Calculated properties

hexagonal Zr₃Al₃C₅ [P6₃/mmc], (0001) face by r²SCAN => surface energy 1.78 J/m2